Relaxed structures from a DFT study of the reaction SiH3(g) + H* → SiH4(g) (abstraction by a radical) at a surface Ge atom on H-covered Ge(001)-2×1

They can include metastable forms and reference structures, such as a clean host or a free molecule. Learned potentials proposed many of the starting structures, and made any amorphous part.

A slab (Ge112H51Si, net moment 1 μB), relaxed in r2SCAN+rVV10 with the first 64 atoms held:
164
Lattice="16.001 0 0 0 16.001 0 0 0 27.5" pbc="T T F"
H 2 0.829 6
H 6 0.829 6
H 10.001 0.829 6
H 14.001 0.829 6
H 2 3.171 6
H 6 3.171 6
H 10.001 3.171 6
H 14.001 3.171 6
H 2 4.829 6
H 6 4.829 6
H 10.001 4.829 6
H 14.001 4.829 6
H 2 7.171 6
H 6 7.171 6
H 10.001 7.171 6
H 14.001 7.171 6
H 2 8.83 6
H 6 8.83 6
H 10.001 8.83 6
H 14.001 8.83 6
H 2 11.172 6
H 6 11.172 6
H 10.001 11.172 6
H 14.001 11.172 6
H 2 12.83 6
H 6 12.83 6
H 10.001 12.83 6
H 14.001 12.83 6
H 2 15.172 6
H 6 15.172 6
H 10.001 15.172 6
H 14.001 15.172 6
Ge 2 2 7
Ge 6 2 7
Ge 10.001 2 7
Ge 14.001 2 7
Ge 2 6 7
Ge 6 6 7
Ge 10.001 6 7
Ge 14.001 6 7
Ge 2 10.001 7
Ge 6 10.001 7
Ge 10.001 10.001 7
Ge 14.001 10.001 7
Ge 2 14.001 7
Ge 6 14.001 7
Ge 10.001 14.001 7
Ge 14.001 14.001 7
Ge 0 2 8.414
Ge 4 2 8.414
Ge 8.001 2 8.414
Ge 12.001 2 8.414
Ge 0 6 8.414
Ge 4 6 8.414
Ge 8.001 6 8.414
Ge 12.001 6 8.414
Ge 0 10.001 8.414
Ge 4 10.001 8.414
Ge 8.001 10.001 8.414
Ge 12.001 10.001 8.414
Ge 0 14.001 8.414
Ge 4 14.001 8.414
Ge 8.001 14.001 8.414
Ge 12.001 14.001 8.414
Ge 4.028 0.001 9.818
Ge 7.968 0.001 9.819
Ge 12.039 0.002 9.816
Ge 15.97 0.001 9.822
Ge 4.017 3.997 9.813
Ge 7.967 4.003 9.823
Ge 12.029 4.003 9.823
Ge 15.964 4.001 9.822
Ge 4.031 8.002 9.824
Ge 7.966 8.001 9.825
Ge 12.032 8.002 9.823
Ge 15.967 8.001 9.824
Ge 4.045 11.996 9.831
Ge 7.977 11.998 9.83
Ge 12.03 11.999 9.827
Ge 15.977 12.002 9.821
Ge 2 -0.001 11.149
Ge 10.007 0.007 11.131
Ge 1.993 4 11.149
Ge 1.999 7.999 11.15
Ge 10 8.015 11.148
Ge 2.008 11.999 11.149
Ge 9.996 4.018 11.154
Ge 10.003 11.993 11.169
Ge 14.003 0.005 11.319
Ge 5.985 3.982 11.298
Ge 13.996 4.006 11.321
Ge 5.998 7.988 11.325
Ge 13.999 8.005 11.325
Ge 6.018 11.979 11.343
Ge 14.007 12.01 11.314
Ge 5.994 15.995 11.309
Ge 1.998 1.999 12.511
Ge 10.006 2.007 12.496
Ge 1.989 5.999 12.512
Ge 9.986 6.034 12.527
Ge 2.011 9.999 12.514
Ge 10.014 9.989 12.546
Ge 2.004 13.999 12.511
Ge 10.008 14.017 12.5
Ge 5.993 1.994 12.771
Ge 13.999 2.006 12.782
Ge 5.976 5.974 12.762
Ge 13.987 6.003 12.789
Ge 6.023 9.967 12.822
Ge 14.013 10.015 12.775
Ge 6.001 14.003 12.775
Ge 14.003 14.008 12.78
Ge 8.118 2 14.038
Ge 8.08 5.98 14.041
Ge 8.12 14.048 14.045
Ge 0.116 1.999 14.071
Ge 3.881 1.999 14.069
Ge 11.878 2.009 14.066
Ge 0.108 5.999 14.072
Ge 3.872 5.995 14.068
Ge 11.864 6.005 14.081
Ge 0.125 10.003 14.068
Ge 3.887 9.993 14.083
Ge 8.152 10.004 14.131
Ge 11.914 10.015 14.084
Ge 0.121 14 14.069
Ge 3.886 14 14.07
Ge 11.885 14.014 14.066
Ge 0.753 -0.001 15.331
Ge 3.249 -0.002 15.33
Ge 8.754 0.024 15.322
Ge 11.246 0.012 15.328
Ge 0.749 3.999 15.333
Ge 3.244 3.998 15.331
Ge 8.738 3.994 15.31
Ge 11.228 4 15.334
Ge 0.745 7.999 15.33
Ge 3.239 7.992 15.337
Ge 0.757 12.001 15.331
Ge 3.253 12 15.334
Ge 11.242 12.023 15.329
Ge 8.745 12.067 15.298
Ge 11.387 8.011 15.391
Ge 9.026 8.55 15.935
H 6.389 6.723 16.468
H 8.18 3.925 16.739
H 12.137 8.011 16.738
H 8.208 12.075 16.739
H 3.784 0.002 16.773
H 8.206 0.019 16.759
H 11.783 0.016 16.77
H 0.213 3.996 16.775
H 3.782 4.001 16.773
H 11.762 4 16.776
H 0.206 8.002 16.772
H 3.767 7.984 16.781
H 0.22 12 16.773
H 3.786 12.007 16.777
H 11.773 12.033 16.773
H 0.218 15.998 16.773
H 9.405 9.681 16.946
Si 7.511 7.282 17.265
H 8.219 6.176 17.955
H 6.954 8.207 18.288

A slab (Ge112H51Si, net moment 1 μB), relaxed in r2SCAN+rVV10 with the first 64 atoms held:
164
Lattice="16.001 0 0 0 16.001 0 0 0 27.5" pbc="T T F"
H 2 0.829 6
H 6 0.829 6
H 10.001 0.829 6
H 14.001 0.829 6
H 2 3.171 6
H 6 3.171 6
H 10.001 3.171 6
H 14.001 3.171 6
H 2 4.829 6
H 6 4.829 6
H 10.001 4.829 6
H 14.001 4.829 6
H 2 7.171 6
H 6 7.171 6
H 10.001 7.171 6
H 14.001 7.171 6
H 2 8.83 6
H 6 8.83 6
H 10.001 8.83 6
H 14.001 8.83 6
H 2 11.172 6
H 6 11.172 6
H 10.001 11.172 6
H 14.001 11.172 6
H 2 12.83 6
H 6 12.83 6
H 10.001 12.83 6
H 14.001 12.83 6
H 2 15.172 6
H 6 15.172 6
H 10.001 15.172 6
H 14.001 15.172 6
Ge 2 2 7
Ge 6 2 7
Ge 10.001 2 7
Ge 14.001 2 7
Ge 2 6 7
Ge 6 6 7
Ge 10.001 6 7
Ge 14.001 6 7
Ge 2 10.001 7
Ge 6 10.001 7
Ge 10.001 10.001 7
Ge 14.001 10.001 7
Ge 2 14.001 7
Ge 6 14.001 7
Ge 10.001 14.001 7
Ge 14.001 14.001 7
Ge 0 2 8.414
Ge 4 2 8.414
Ge 8.001 2 8.414
Ge 12.001 2 8.414
Ge 0 6 8.414
Ge 4 6 8.414
Ge 8.001 6 8.414
Ge 12.001 6 8.414
Ge 0 10.001 8.414
Ge 4 10.001 8.414
Ge 8.001 10.001 8.414
Ge 12.001 10.001 8.414
Ge 0 14.001 8.414
Ge 4 14.001 8.414
Ge 8.001 14.001 8.414
Ge 12.001 14.001 8.414
Ge 4.027 0.001 9.818
Ge 7.968 0.001 9.819
Ge 12.04 0.002 9.816
Ge 15.971 0.001 9.822
Ge 4.016 3.998 9.813
Ge 7.966 4.002 9.822
Ge 12.03 4.003 9.823
Ge 15.965 4.001 9.822
Ge 4.03 8.001 9.824
Ge 7.966 8.001 9.824
Ge 12.033 8.001 9.823
Ge 15.968 8.001 9.824
Ge 4.044 11.996 9.831
Ge 7.976 11.998 9.829
Ge 12.03 12 9.827
Ge 15.976 12.002 9.821
Ge 2 -0.001 11.15
Ge 10.007 0.005 11.132
Ge 10 8.014 11.147
Ge 1.993 3.999 11.151
Ge 9.996 4.016 11.153
Ge 1.999 8 11.151
Ge 2.007 11.999 11.15
Ge 10.003 11.994 11.167
Ge 14.003 0.004 11.319
Ge 5.986 3.981 11.299
Ge 13.997 4.004 11.321
Ge 5.997 7.988 11.324
Ge 13.999 8.004 11.325
Ge 6.017 11.979 11.342
Ge 14.006 12.009 11.315
Ge 5.994 15.994 11.31
Ge 1.998 1.999 12.513
Ge 10.006 2.005 12.495
Ge 1.99 5.999 12.514
Ge 9.989 6.032 12.525
Ge 2.01 9.999 12.515
Ge 10.013 9.99 12.542
Ge 2.003 13.999 12.513
Ge 10.006 14.016 12.502
Ge 5.992 1.993 12.772
Ge 14 2.004 12.782
Ge 5.976 5.976 12.765
Ge 13.99 6.002 12.787
Ge 6.021 9.968 12.82
Ge 14.012 10.014 12.776
Ge 6 14.002 12.776
Ge 14.003 14.007 12.781
Ge 8.118 2 14.037
Ge 8.083 5.978 14.041
Ge 8.119 14.047 14.048
Ge 0.116 1.999 14.073
Ge 3.88 1.998 14.072
Ge 11.88 2.006 14.066
Ge 0.108 5.998 14.074
Ge 3.872 5.996 14.071
Ge 11.867 6.001 14.078
Ge 0.124 10.003 14.069
Ge 3.886 9.993 14.085
Ge 8.15 10.004 14.123
Ge 11.911 10.013 14.084
Ge 0.12 14 14.071
Ge 3.885 14 14.072
Ge 11.884 14.012 14.068
Ge 8.754 0.025 15.324
Ge 11.246 0.01 15.33
Ge 0.749 3.999 15.335
Ge 3.245 3.998 15.335
Ge 8.741 3.992 15.311
Ge 11.232 3.998 15.332
Ge 0.743 8 15.332
Ge 3.237 7.993 15.339
Ge 0.756 12.001 15.333
Ge 3.252 12.001 15.336
Ge 11.24 12.02 15.331
Ge 8.743 12.064 15.298
Ge 0.752 15.999 15.333
Ge 3.248 15.999 15.333
Ge 11.382 8.005 15.386
Ge 9.017 8.54 15.917
H 6.342 6.759 16.394
H 8.186 3.921 16.741
H 12.119 8.005 16.739
H 8.203 12.066 16.738
H 3.783 0.001 16.775
H 8.205 0.022 16.761
H 11.783 0.017 16.771
H 0.213 3.996 16.777
H 3.785 4.003 16.776
H 11.765 4.001 16.775
H 0.205 8.002 16.773
H 3.765 7.986 16.783
H 0.219 11.999 16.775
H 3.785 12.006 16.779
H 11.771 12.029 16.775
H 0.217 15.998 16.775
H 9.395 9.663 16.936
Si 7.459 7.292 17.218
H 8.125 6.168 17.917
H 6.898 8.226 18.231
